DFT results

With r2SCAN meta-GGA, we obtain for an O atom (bonded to 3 Ga; 2.79 Å from the defect) at an O vacancy holding two H (charge 0; as two H on metals; the missing O was bonded to 3 Ga; nearest metals Ga at 1.9 Å, Ga at 2.3 Å, Ga at 2.7 Å, Ga at 3.0 Å and Ga at 3.3 Å) in amorphous indium-gallium oxide (1:2 In:Ga) (remark: not checked against measurements; a learned potential made the glass; includes a lasting rearrangement of the glass; with the core hole its sign may differ) an initial-state O 1s binding-energy shift (relative to its element's mean in the defect-free film) of -0.18 eV and an initial-state O 1s binding-energy shift (relative to the same atom without the defect) of -0.13 eV.

With RPBE//rev-vdW-DF2, we obtain for Mo((CH3)3CN)2(N(CH3)2)2 adsorbed on Si-terminated tetragonal MoSi2(112) precovered with 1.8 (CH3)3CN per nm² (simulation cell of 1.65 nm² in the surface plane) (remark: the same calculation in rev-vdW-DF2 missed its lab check on clean surfaces; the surface itself rearranges) an adsorption energy (negative if bound) of 2.70 eV and a change in adsorption energy from the clean surface (positive if weaker) of 2.76 eV.

With r2SCAN-D4//ωB97X-D3(BJ), we obtain for the gas-phase dissociative ionization e⁻ + Pt(CO)3(NMe3) → Pt(CO)2(NMe3) + CO⁺ + 2 e⁻ (remark: not checked against measurements) a thermochemical threshold energy at 0 K of 14.80 eV.

With r2SCAN-D4//ωB97X-D3(BJ), we obtain for the product complex of the gas-phase ligand exchange Mo((CH3)3CN)2(N(CH3)2)2 + Al(CH3)3 → Mo((CH3)3CN)2(N(CH3)2)(CH3) + Al(N(CH3)2)(CH3)2 (spin multiplicity 1) (remark: not checked against measurements) an enthalpy at 298 K relative to the separated reactants of -160.7 kJ/mol.

With r2SCAN meta-GGA, we obtain for an ordered substitutional alloy with As occupying 1/8 of the P sites in indium(III) phosphide (F4̄3m) (charge-neutral In₈P₇As cell with F4̄3m symmetry, sheared on the (111) plane in the [112̄] direction, remaining stresses relaxed to zero) (remark: not checked against measurements; earlier instabilities weren't tested) an ideal shear strength (first peak of the true stress) of 4.57 GPa, an engineering shear strain at the peak stress of 38.5 % and a change in the ideal shear strength from the pure host's of -4.0 %.

Calculations on the complex formed by nitrogen incorporated on the oxygen sublattice and lithium incorporated on the magnesium sublattice (N(O)–Li(Mg)) in rock-salt magnesia (charge +3, Cs symmetry, atom: the defect's N, with 2 O, 1 Li and 3 Mg as neighbours) with r2SCAN meta-GGA yield a single-atom (Einstein) wavenumber (stiffest axis, with all other atoms held) of 820 cm-1, a single-atom (Einstein) wavenumber (middle axis, with all other atoms held) of 661 cm-1 and a single-atom (Einstein) wavenumber (softest axis, with all other atoms held) of 481 cm-1.

Calculations on N on O's site next to a vacancy of O in α-Al2O3 (R-3c) (net spin 0 μB at charge +3 and 1 μB at charge +2, in a metastable form at charge +2) with HSE06 hybrid DFT (remark: it has rearranged away from the named sites; a lower electronic state was found; one vibration describes it poorly; such values missed their lab check) yield a Huang Rhys factor (charge +3, from the geometry of charge +2) of 55, an effective phonon energy (charge +3, along the +3/+2 configuration coordinate) of 45 meV, a Huang Rhys factor (charge +2, from the geometry of charge +3) of 80 and an effective phonon energy (charge +2, along the +3/+2 configuration coordinate) of 55 meV.

With r2SCAN meta-GGA, we obtain for an O atom (bonded to 1 In, 1 Ga and 2 Zn; to 1 In, 1 Ga and 1 Zn without the defect; 3.51 Å from the defect) at an O vacancy (charge +2; the missing O was bonded to 4 In; nearest metals In at 2.2 Å, In at 2.4 Å, In at 2.5 Å, In at 2.8 Å and Zn at 3.3 Å) in a-In–Ga–Zn–O with cation ratio In:Ga:Zn = 3:1:1 (remark: not checked against measurements; a learned potential made the glass; includes a lasting rearrangement of the glass; without the cell's charged background, about 0.2 eV higher per unit of positive charge; with the core hole its sign may differ) an initial-state O 1s binding-energy shift (relative to its element's mean in the defect-free film) of -0.07 eV and an initial-state O 1s binding-energy shift (relative to the same atom without the defect) of -0.23 eV.

Calculations on an In atom (bonded to 4 O; to 5 O without the defect; 2.07 Å from the defect) at an O vacancy with one H 3.2 Å away (charge -1; as H on metal; the missing O was bonded to 2 In, 1 Ga and 1 Zn; the metals nearest to the vacant site are Ga at 1.5 Å, In at 1.9 Å, In at 2.1 Å, Ga at 3.7 Å and In at 3.8 Å) in a-In–Ga–Zn–O with cation ratio In:Ga:Zn = 4:1:1 with LAK on r2SCAN geometries (remark: such values missed their lab check, which had only other elements; a learned potential made the glass; it may ionize in a larger cell; metals trap two of the electrons, and in HSE06 such forms are almost never as stable as charge +1; includes a lasting rearrangement of the glass; the sign means little, as η is near 1) yield a quadrupole coupling C_Q of ¹¹⁵In of 336 MHz.

With r2SCAN meta-GGA, we obtain for hydrogen at an interstitial site (Hᵢ) in zinc-blende aluminum arsenide (μ_tot(q = 0) = 1 μB, μ_tot(q = -1) = 0 μB) (remark: one charge is never the lowest (negative U)) a mass-weighted displacement ΔQ between the charge states (0/-1) of 3.68 amu^½ Å and a largest displacement of an atom between the charge states (0/-1) of 0.43 Å.

Calculations on lanthanum incorporated on the hafnium sublattice (La(Hf)) in ferroelectric orthorhombic hafnium dioxide (charge +1, spin 1, about C1 symmetry, nucleus: O with 1 O at 2.08 Å, 2 Hf at 2.10 to 2.11 Å and 1 La at 2.31 Å, 5.23 Å from the atom with the most spin) with PBEsol on HSE06 geometries (remark: a lower, rearranged state exists; the defect's images may have set the spin's place; the electron may be partly the host's own) yield an isotropic ¹⁷O hyperfine coupling a of -17.9 MHz, an axial ¹⁷O hyperfine coupling b (A∥ = a + 2b) of -34.8 MHz, a quadrupole coupling eQVzz/h of ¹⁷O of -6.62 MHz and a net spin on the atom (in its Voronoi cell) of 0.436 electrons.

With HSE06 hybrid DFT, we obtain for F on O's site in HfZrO4 (Pc) (on the O site with 1 Hf + 2 Zr neighbours at a mean 2.11 Å, net spin 0 μB at charge +1 and 1 μB at charge 0, in a metastable form at charge +1) (remark: the host also self-traps holes; such values missed their lab check) an emission width at 0 K (hole capture at charge 0) of 0.56 eV.

With rev-vdW-DF2, we obtain for AlCl₃ on Al/Ni-terminated NiAl(110) with 22.4 preadsorbed Ni atoms per nm² (simulation cell of 0.94 nm² in the surface plane) (remark: the surface itself rearranges; the program warned about an electronic state; the layer rearranges into a higher form than its reference, and a lower one may exist) a net Bader charge on the adsorbate of 0.07 e, a work function change on adsorption of 0.06 eV and a highest harmonic wavenumber of the adsorbate of 356 cm-1.

With LAK on r2SCAN geometries, we obtain for an O atom (bonded to 1 In and 3 Zn; 3.36 Å from the defect) at interstitial H (charge +1; as a hydroxyl; nearest metals Zn at 2.4 Å, Zn at 2.4 Å, Zn at 2.5 Å, In at 2.7 Å and Zn at 2.8 Å) in amorphous In-Ga-Zn oxide (In:Ga:Zn = 1:1:2) (remark: such values missed their lab check; a learned potential made the glass; includes a lasting rearrangement of the glass) a quadrupole coupling C_Q of ¹⁷O of -1.98 MHz.

Calculations on a Zn atom (bonded to 4 O; 3.57 Å from the defect) at an O vacancy holding one H (charge +1; as H on metal; the missing O was bonded to 1 In, 1 Ga and 2 Zn; nearest metals Zn at 1.8 Å, Zn at 1.9 Å, In at 2.2 Å, Ga at 2.3 Å and Zn at 3.4 Å) in a-In–Ga–Zn–O with cation ratio In:Ga:Zn = 2:1:3 with r2SCAN meta-GGA (remark: not checked against measurements; a learned potential made the glass; without the cell's charged background, about 0.2 eV higher per unit of positive charge; with the core hole its sign may differ) yield an initial-state Zn 1s binding-energy shift (relative to its element's mean in the defect-free film) of -0.15 eV and an initial-state Zn 1s binding-energy shift (relative to the same atom without the defect) of 0.11 eV.

Calculations on perovskite SrHfO3 with 1 Zn for Sr in 8 formula units (stress-free, space group Pm, pseudocubic axes a ≤ b ≤ c, single domain at 0 K and fixed strain) with DFT (PBEsol) (remark: the same calculation in r2SCAN+rVV10 missed its lab check) yield a mean static permittivity of 26.8, a static permittivity along a of 26.8, a static permittivity along b of 26.9 and a static permittivity along c of 26.7.

Calculations on an H atom (of a hydroxyl; nearest O at 0.986 and 1.68 Å; its O has In at 2.13 Å (which has 5 O), In at 2.16 Å (6 O)) at interstitial H (charge -1; as a hydroxyl; nearest metals In at 2.4 Å, In at 2.5 Å, In at 2.7 Å, In at 2.9 Å and Ga at 3.2 Å) in amorphous In-Ga-Zn oxide (In:Ga:Zn = 10:1:1) with HSE06 on r2SCAN geometries (remark: such values missed their lab check, which had only other elements; a learned potential made the glass; it may ionize in a larger cell; metals trap two of the electrons, and in HSE06 such forms are almost never as stable as charge +1; includes a lasting rearrangement of the glass) yield a quadrupole coupling C_Q of ²H of 0.229 MHz and a field-gradient asymmetry η of 0.08.

Calculations on Si₃N₄/GaN(11̄00) interface with a nearby nitrogen vacancy (6.3-Å depth into GaN relative to interface 2, bonded to 4 Ga atoms) with HSE06 hybrid DFT (remark: one site in one model; this method missed its lab check) yield a transition level above valence band of GaN (+1/0) of 3.02 eV, a transition level below conduction band of GaN (+1/0) of 0.20 eV, a transition level above valence band of amorphous Si3N4 (+1/0) of 2.06 eV, a transition level below conduction band of amorphous Si3N4 (+1/0) of 2.39 eV, a transition level above valence band of GaN (0/-1) of 3.11 eV and a transition level below conduction band of GaN (0/-1) of 0.10 eV.

Calculations on the reaction Si-O + H2S → Si-SH + H-O of one molecule with one Si-O bond in Si₄₀O₄₀N₁₈C₁₀H₁₄ model of amorphous SiOCN with 11 at.% hydrogen (arithmetic mean across 3 typical bonds) with rev-vdW-DF2 on r2SCAN+rVV10 geometries (remark: the same calculation in r2SCAN+rVV10 missed its lab check on reaction energies; the glass is a bond-switching model; at some sites the attacked bond doesn't fully break) yield a reaction energy (from the free gas and the empty glass, negative if favourable) of 1.98 eV.

Calculations on SiMe3Cl adsorbed on bare β-Si3N4(10-10) (coverage 0.76 per nm², intact) with r2SCAN+rVV10 (remark: not checked against measurements; at best metastable, as a reacted form is lower in r2SCAN+rVV10) yield an adsorption energy (negative if bound) of -1.43 eV.

Calculations on interstitial H in amorphous InGaZnO4 of low density (5.53 g/cm³) (168-atom sample no. 8, Fermi level at the conduction band minimum, against ½H2) with HSE06 hybrid DFT (remark: a learned potential made the glass; the activation energy is too high, to judge by measurements) yield a lowest formation energy plus long-range migration barrier (charge +1) of 0.40 eV.

Calculations on the complex formed by titanium incorporated on the silicon sublattice and chlorine incorporated on the carbon sublattice (Ti(Si)–Cl(C)) in 4H-silicon carbide (4H polytype, charge -1, spin 1, on the quasi-cubic site of C and the quasi-cubic site of Si, about Cs symmetry, nucleus: Ti with 4 C at 2.05 to 2.47 Å and 1 Cl at 2.37 Å, part of the defect and with the most spin) with HSE06 hybrid DFT (remark: transition-metal guests' couplings missed their lab check; much of the isotropic part may be the PAW potential's error; the orbital term is left out, and may be large) yield a principal ⁴⁷Ti hyperfine value (smallest in size) of 17.3 MHz, a principal ⁴⁷Ti hyperfine value (middle in size) of 31.0 MHz, a principal ⁴⁷Ti hyperfine value (largest in size) of 32.3 MHz and a core-polarization part of the isotropic ⁴⁷Ti hyperfine coupling of 34.9 MHz.

Calculations on the complex formed by nitrogen incorporated on the oxygen sublattice and nitrogen incorporated on the oxygen sublattice (N(O)–N(O)) in bixbyite yttrium(III) oxide (charge +2, spin 1, about C2 symmetry, nucleus: O with 4 Y at 2.28 to 2.32 Å, 2.92 Å from the atom with the most spin, mean of 2 alike) with HSE06 hybrid DFT yield a net p spin on the atom (in its PAW sphere) of 0.011 electrons.

Calculations on P impurity at the fcc Ir Σ9 (114)[11̄0] symmetric tilt GB (replacing Ir, 3.19 solute atoms per nm²) with r2SCAN meta-GGA (remark: a lower structure may exist) yield a shortest P-Ir distance of 2.33 Å, a shortest P-P distance of 2.72 Å, a Bader charge of the P solute of 0.35 e and an expansion normal to the boundary, relative to the clean one of -0.15 Å.